Crystal, Space group, System, Functional, Remark, Result
rhombohedral B3AlPSb3, R3m, -, MACE-MPA-0 (machine-learned potential), -, ΔHf 0.31 eV/atom
tetragonal Cd2AgZn, P4mm, -, PET-MAD-S 1.6 (machine-learned potential), doubtful: it relaxed to a cell whose proportions differ from the given one's by over 8%, lowest optical-branch frequency at the BZ center (negative for an imaginary mode) 52.73 cm^-1
hexagonal Zr2S, P6_3/mmc, [0001] axis strained uniaxially by -1.5%, OFR2, -, atomic volume 19.9 Å³/atom
cubic InGe, Fd-3m, -, LDA, -, atomic volume 21.3 Å³/atom
tetragonal BeZn3O4, I-42m, -, r²SCAN, -, static εr 8.7
hexagonal TiAg5, P-62m, keeping the ScAg5 lattice, PBEsol, -, product of resistivity and electron mean free path along the c direction 11.38 10⁻¹⁶ Ω m²
orthorhombic CuVO3, Cmcm, -, PBEsol, -, lowest optical-branch frequency at the BZ center (negative for an imaginary mode) -102.9 cm^-1
rhombohedral MgAl2Se4, R-3m, -, LDA, without LO-TO splitting, highest optical phonon frequency at Γ 477 cm^-1
cubic VW, Fd-3m, biaxially strained by -0.75% in the (111) plane, PBEsol, -, calculated Eg 0.00 eV
orthorhombic Sr3In2SnGe, Imm2, keeping the Sr3Al2SnGe lattice, PBEsol, without LO-TO splitting, highest optical phonon frequency at Γ 221 cm^-1
tetragonal Na2CuPS4, I-4, -, HSEsol, -, calculated Eg 3.35 eV
tetragonal GeSe2, I4_1/amd, -, PBEsol, without LO-TO splitting, highest optical phonon frequency at Γ 161 cm^-1
In4Sb3P, Cm, -, r²SCAN+rVV10, -, ΔHf -0.19 eV/atom
tetragonal CaPtLi2, P4/mmm, -, r²SCAN, -, "density of states N(E) averaged over approximately EF ± 0.2 eV 0.302 states/eV per atom; direction-averaged Drude plasma frequency 4.284 eV; Drude plasma frequency for light polarized in the basal plane 3.795 eV; Drude ħω_p (c-axis component) 5.123 eV; bulk resistivity × MFP, directional mean 19.62 10⁻¹⁶ Ω m²; product of resistivity and electron mean free path in the ab plane 26.35 10⁻¹⁶ Ω m²"
hexagonal MgCo5, P-62m, -, PET-OMat-S (machine-learned potential), -, atomic volume 11.8 Å³/atom
rhombohedral PbB2SnO6, R-3, [0001] axis strained uniaxially by +3%, r²SCAN, -, atomic volume 12.3 Å³/atom